Compound  Method  Remark  Segregation energy relative to the most stable site in bulk Ru (negative = favourable) [eV]
boundary diffusion of F in hcp Ru along the (20-21)[1-210] symmetric tilt boundary  r2SCAN  this method missed its lab check  -1.66